DFT results

Pt3GaSi5 (space group P-1), dilute P solute by r2SCAN => heat of solution of P 0.68 eV, heat of solution of P at saturation 1.34 eV, change of volume by one atom of P 1.2 Å³, excess of the heat at saturation over that from the element 0.67 eV
Ca3UO4(CO3)2 (space group P21/c) by HSE06 => volume 12 Å³/atom
RbPb26Se26F (space group Cm) by HSEsol => magnetic moment 0.0 μB/atom
NaLa4Co2Zn2B2 (space group I4/mmm) by r2SCAN+rVV10 => magnetic moment 0.0 μB/atom